DFT results

crystal & symmetry & method & remark & result \\
\hline
monoclinic S1 Se1 Te2 Zn4 & Cm, #8 & PBEsol & - & hole effective mass mh* harmonically averaged over directions 0.189 m_0; modulus of rigidity (Hill average) 26.75 GPa; isotropic Young's modulus in the Voigt–Reuss–Hill (VRH) scheme 69.57 GPa; Hill-averaged Poisson ratio 0.300; polycrystalline P-wave velocity 4.176 km s⁻¹ \\
orthorhombic In1 O4 Rh1 Zn1 & Imma, #74 & r2SCAN+rVV10 & - & hole effective mass mh* harmonically averaged over directions 2.094 m_0 \\
Sr2RuInO6 & Fm-3m & HSE12s & not the ground state & hole effective mass mh* harmonically averaged over directions 1.855 m_0; largest local magnetic moment (spin contribution) 1.915 μ_B \\
orthorhombic Ga1 N1 O2 Zn2 & Cmc2_1, #36 & r2SCAN & - & hole effective mass mh* harmonically averaged over directions 0.664 m_0 \\
rhombohedral O6 Pb1 Sc2 Sn1 & R3, #146 & LAK & - & hole effective mass mh* harmonically averaged over directions 2.849 m_0 \\
LiZn2ScO4 & I-42m & AM05 & - & hole effective mass mh* harmonically averaged over directions 2.772 m_0 \\
MgZn2Se3 & P3m1 & GLLB-SC & - & hole effective mass mh* harmonically averaged over directions 0.356 m_0 \\
MgHgZn2Se4 & R3m & r2SCAN-L & - & hole effective mass mh* harmonically averaged over directions 0.306 m_0 \\